Simulation summary

When Cs2Mo4O13 in P-1 is calculated with HSE, the calculated min. direct gap is 4.61 eV.
When As1 La4 S3 in No. 139 is calculated with r²SCAN+rVV10, the ΔHf is -2.32 eV/atom.
When Pd5 Sn1 Y1 in No. 123 is calculated with r²SCAN, the calculated electronic band gap is 0.00 eV.
When Bi2 O10 Te2 W1 in No. 15 is calculated with HSE, the calculated min. direct gap is 4.03 eV.
We ran HSE on O9 Sc1 Ta3 in No. 15 and found that its calculated min. direct gap is 5.40 eV and its calculated E_gap with SO coupling is 5.35 eV.
When La6 O12 W1 in No. 148 is calculated with HSE06 with spin-orbit coupling where it matters, at 300 K, the conduction-band DOS effective mass from HSE06 is 17.28 mₑ.
When PrB12 (praseodymium dodecaboride) in No. 225 is calculated with r²SCAN (remark: 4f moments left out), the net magnetic moment μ is 0.00 μB per atom.
We ran r²SCAN on Li1 Mg1 O2 Rb1 in No. 12 and found that its density is 3.56 g/cc, its E_hull (compound itself excluded from the hull) is 3 meV per atom and its cohesion energy is 4.04 eV/atom.
We ran r²SCAN on ZnHfO3 in R-3c and found that its net magnetic moment μ is 0.00 μB per atom.
We ran r²SCAN+rVV10 on B2 Ga2 O7 Sr1 (01-18) in No. 167 and found that its E_vac − E_VBM is 6.64 eV.
When Hg1 Li8 (1 0 1) in No. 139 is calculated with r²SCAN, the E_surf is 0.55 J m⁻².
When Hf2 N2 Ni1 in No. 139 is calculated with r²SCAN, the elastic shear modulus is 152 GPa and the Young's modulus E is 382 GPa.